Computed values

GaHf₄Ge₃Te₄ (space group P4̄2m, tetragonal)
functional: DFT-r2SCAN
intrinsic resistivity at 300 K: 19 μΩ·cm

Ti2NbB6 (space group P6/mmm)
functional: DFT-PBEsol
intrinsic resistivity at 300 K: 5 μΩ·cm

Ni₃In₂Ga (space group P6/mmm, hexagonal)
functional: DFT-r2SCAN
intrinsic resistivity at 300 K: 7 μΩ·cm

MgCu6Zn5 (space group P-3m1)
functional: DFT-r2SCAN
intrinsic resistivity at 300 K: 5 μΩ·cm

Y₂Zn₁₇ (space group R3̄m, rhombohedral)
functional: DFT-r2SCAN
intrinsic resistivity at 300 K: 17 μΩ·cm

TaW₂C₂N (space group Amm2, orthorhombic)
functional: DFT-r2SCAN
intrinsic resistivity at 300 K: 20 μΩ·cm

VCrAlB₂ (space group Cmcm, orthorhombic)
functional: DFT-PBEsol
intrinsic resistivity at 300 K: 27 μΩ·cm

LaNb2B6 (space group Immm)
functional: DFT-r2SCAN
intrinsic resistivity at 300 K: 24 μΩ·cm

LiCu (space group R-3m)
functional: DFT-r2SCAN
intrinsic resistivity at 300 K: 10 μΩ·cm

scandium monocarbide (ScC) (space group Pmmn, orthorhombic)
functional: DFT-r2SCAN
intrinsic resistivity at 300 K: 81 μΩ·cm
observed: ScC (cubic, Fm-3m): resistivity = 274 μΩ cm

Ni3IrZn4 (space group P4/mmm)
functional: DFT-r2SCAN
intrinsic resistivity at 300 K: 9 μΩ·cm

ErGa₆ (space group P4/nbm, tetragonal)
functional: DFT-r2SCAN
intrinsic resistivity at 300 K: 25 μΩ·cm